DFT results

[PBEsol] Ge3Si [C2/m], -3% biaxial strain in the (001) plane, other dimensions held: average nearest-neighbor distance = 2.370 angstrom, shortest Si nearest-neighbour distance = 2.332 angstrom, largest Si–ligand distance in the first coordination shell = 2.386 angstrom
[r2SCAN] CuGaSSe [Cc]: hole effective mass (harmonic mean over directions) = 0.306 mₑ
[PBEsol] CoNi3B2 [Fmm2]: total magnetic moment per atom = 0.11 μB/atom
[PET-OMat-S (machine-learned potential)] ordered Ba0.5Ca0.5Mg2Sb2 [P2/m]: bulk modulus = 37 GPa
[HSE06] ordered Ge0.625Si0.375 [P3m1], uniaxially strained by +0.5% along [11-20]: calculated minimum vertical band gap = 0.828 eV
[MACE-MPA-0 (machine-learned potential)] PtFe2 [C2/m]: V/N = 13.5 Å^3/atom
[SevenNet-0 (machine-learned potential)] NbZr3O8 [R-3m]: V/N = 11.2 Å^3/atom
[MS2] HfSTe, sheet, +0.5% biaxial strain in its plane (remark: doubtful): workfunction = 4.70 eV
[PBEsol] Na2H2OTe [Pm], -3% uniaxial strain along [010], other dimensions held: elastic strain energy = 2.650 meV/atom, σ_uniaxial (tensile > 0) = -1.492 GPa
[optB88-vdW] CsSbP2O8 [P-3], uniaxially strained by +1.6% along [0001]: hole effective mass (harmonic mean over directions) = 2.590 mₑ, elastic strain energy = 0.552 meV/atom, σ_uniaxial (tensile > 0) = 0.486 GPa
[LDA] GeScSbTe4 [R3m], under biaxial strain of +1.6% in the (0001) plane, other dimensions fixed: elastic strain energy = 4.533 meV/atom, mean in-plane stress σ_∥ (positive = tensile) = 1.590 GPa
[r2SCAN] MgCrO3 [Pm-3m]: mean density of states in a window of roughly ±0.2 eV centred on E_F = 0.746 states/eV per atom, electron spin polarization in an energy window around E_F = 100 %, maximum local spin moment = 1.953 Bohr magnetons
[PBEsol] FeCoGa2 [P4/mmm]: lattice parameter a = 2.845 angstrom, cell length c = 5.690 angstrom, density ρ = 9.166 g/cm³, average nearest-neighbor distance = 2.462 angstrom, shortest Fe nearest-neighbour distance = 2.461 angstrom, largest Fe–ligand distance in the first coordination shell = 2.461 angstrom
[r2SCAN+rVV10] TaWMo2Se8 [Cm] (remark: doubtful): mean density of states in a window of roughly ±0.4 eV centred on E_F = 0.250 states/eV per atom
[PBE] IrOTe [P3m1]: V/N = 17.9 Å^3/atom
[SevenNet-0+D3(BJ) (machine-learned potential)] CaPbTi2O6 [P4/mmm]: formation energy per atom = -2.80 eV per atom
[SevenNet-0 (machine-learned potential)] LaNiZn [P-62m]: formation energy per atom = -0.39 eV per atom
[PBEsol] Sr6CN2S [P4/mmm] (remark: without LO-TO splitting): highest-frequency Γ mode without LO–TO splitting = 453 cm^-1
[PET-OMat-S (machine-learned potential)] LiTiV2O6 [Cm], under biaxial strain of -2.4% in the (100) plane: elastic strain energy = 5.785 meV/atom, mean in-plane stress σ_∥ (positive = tensile) = -3.670 GPa
[r2SCAN] CoIr2Ni5Si8 [Pm]: mean density of states in a window of roughly ±0.4 eV centred on E_F = 0.278 states/eV per atom
[LDA] Ga3AlO6 [Cm], +3% biaxial strain in the (001) plane: V/N = 10.4 Å^3/atom
[PBE] In2GaAlP4 [Pmm2]: bulk modulus = 69 GPa
[WC] Ge (germanium), 2D form: mean density of states in a window of roughly ±0.2 eV centred on E_F = 0.118 states/eV per atom
[PBEsol] rocksalt tin(II) sulfide [Fm-3m], lattice fixed to that of PbS: calculated band gap = 0.00 eV [measured: unstrained SnS (orthorhombic, Pnma): band gap = 1.08 eV]